Formula & Space group & System & Method & Remark & Result \\
\hline
gaseous c-C3F6⁺ & - & doublet, rearranged, cation of: hexafluorocyclopropane & ωB97X-D3(BJ) & - & closest C-F distance 1.268 Å; shortest C-C distance 1.514 Å \\
gaseous RhF2⁺ & - & triplet, cation of: rhodium difluoride & ωB97M-V//ωB97X-D3(BJ) & the singlet is spin-contaminated, so the true gap is probably about twice this & singlet–triplet splitting ΔE$_{ST}$ (singlet minus triplet, no ZPE) 0.35 eV \\
face-centred cubic iridium (100) surface carrying one carbon adatom per surface cell & - & surface unit cell of area 118 Å² & PBEsol with spin–orbit coupling + Boltzmann transport & the same calculation in r2SCAN missed its lab check & drift-momentum loss fraction 1 − p on electron scattering (specular = 0) 0.438; slope of film resistivity versus inverse thickness per surface, thick-film limit 3.37 μΩ cm nm; non-specular (diffuse) scattering cross section per defect 20.0 Å²; ρt (defective) − ρt (clean), scaled to an areal defect density of 1 nm⁻² 1.53 μΩ cm nm \\
gas-phase reaction Cu(hfac)(C2Me2) → Cu(hfac) + butyne & - & C2Me2: 2-butyne, butyne: 2-butyne, hfac: hexafluoroacetylacetonato & a collision-limit estimate on ωB97M-V//PBE0-D3(BJ) & not checked against measurements & log10 of an upper bound on the high-pressure rate constant in s⁻¹ at 200 °C 1.1; log10 of an upper bound on the high-pressure rate constant in s⁻¹ at 300 °C 4.2; log10 of an upper bound on the high-pressure rate constant in s⁻¹ at 400 °C 6.3 \\
ZrSi (zirconium monosilicide) & Cmcm & vacancy-mediated Si self-diffusion jump, migration path of 3.76 Å, initial-to-final site vector (0, 0, -1) in crystal coordinates & r²SCAN + a wind-force scattering model & this method missed its lab check; its sign is often wrong in transition metals & electron-wind coefficient K = Z*$_{wind}$ ρ for current along the jump (negative for a push along the electron flow) 209 μΩ-cm \\
A-type lanthana & - & vanadium substitutional on lanthanum, ground-state configuration in each charge state & HSE06 & not checked against measurements & V$_{rel}$ (q = +1, E$_F$ = VBM) -0.2 Å^3; trace of the relaxation volume tensor for q = +1, E$_F$ at the CBM 0.6 Å^3 \\
Nb$_2$N (diniobium nitride) & P$\bar{3}$1m & vacancy-assisted molybdenum migration, Nb-site species + V_Nb pair, chemical-potential range cut off by elemental precipitation or spontaneous vacancies, stability against other compounds not imposed & optB86b-vdW on r²SCAN geometries & the same calculation in r2SCAN missed its lab check; a lower path may be missing; diffusion in real samples may be far faster & Nb-rich activation energy for diffusion via equilibrium vacancies 6.14 eV; N-rich activation energy for diffusion via equilibrium vacancies 4.56 eV \\
NiSi (nickel monosilicide) & Pnma & 0.2 at.% Ni-rich & RPBE + transition-state theory with r²SCAN vibrations & the same calculation in r2SCAN missed its lab check on diffusion in compounds; a lower path may exist & activation energy for net-transport (not tracer) diffusion of Ni along the a axis at 300 °C 2.15 eV; log₁₀ of the a-axis Ni diffusivity for net mass transport (not the tracer diffusivity) in cm²/s at 100 °C -31.3; log₁₀ of the a-axis Ni diffusivity for net mass transport (not the tracer diffusivity) in cm²/s at 300 °C -21.6; log₁₀ of the a-axis Ni diffusivity for net mass transport (not the tracer diffusivity) in cm²/s at 400 °C -18.7 \\
clean surface of InGaZnO$_4$ in the amorphous phase & - & O atom (bonded to H and O; donating an H bond to O) of intact adsorbed H2O2, coverage = 0.86/nm2 & r²SCAN ΔSCF on r²SCAN+rVV10 geometries & its lab check passed, but had no case like this; one small patch, and a learned potential made the glass; at best metastable, as a reacted form is lower & initial-state contribution to the O 1s core-level shift relative to the substrate peak 1.33 eV \\
ferroelectric lithium tantalate & - & point defect $\mathrm{Hf_{Li}}$, each chemical potential set to the energy per atom of the pure element & rev-vdW-DF2 with HSE06 band edges & not checked against measurements & midgap formation energy -4.17 eV; energetically most favorable charge state, Fermi level halfway between VBM and CBM 3 e \\
RhAl (rhodium aluminide) & Pm$\bar{3}$m & oxygen displaced off-center from the aluminum lattice site & r²SCAN & not checked against measurements & relative formation energy of O (most stable site = 0) under extreme Rh-rich conditions, at which a native defect forms at no energy cost 0.82 eV; relative formation energy of O (most stable site = 0) under extreme Al-rich conditions, at which a native defect forms at no energy cost 4.09 eV; defect formation energy relative to the lowest-energy O site, with chemical potentials halfway between their extremes 2.45 eV \\
sphalerite-structure ZnO:Cd (41.7 at.% of cations) & - & fully relaxed Zn$_{28}$Cd$_{20}$O$_{48}$ supercell, one special quasi-random structure & HSE06 on r²SCAN+rVV10 geometries & not checked against measurements & energy relative to the wurtzite phase 17.4 meV per formula unit \\